When Sr2GeSi2 (space group C2/m) is calculated with r²SCAN, the imaginary part of the interband dielectric function at 3 eV is 13 and the imaginary part of the interband dielectric function at 5 eV is 6.7. When RhNb2Ti2 (space group I4/mmm) is calculated with r²SCAN, the 3d-projected local density of states at the Fermi level per eV per titanium atom is 0.84, the 4d-projected local density of states at the Fermi level per eV per niobium atom is 0.86 and the 4d-projected local density of states at the Fermi level per eV per rhodium atom is 0.39. We ran r²SCAN on KGdCO3F2 (space group Fddd) and found that its mean net atomic charge of K from Bader analysis is 0.89 e, its mean net atomic charge of Gd from Bader analysis is 2.32 e, its mean net atomic charge of C from Bader analysis is 2.37 e, its mean net atomic charge of O from Bader analysis is -1.32 e and its mean net atomic charge of F from Bader analysis is -0.81 e. When C32H34N4O6 (space group P-1) is calculated with r2SCAN+rVV10, the hole effective mass along the b axis is 8.4 m0.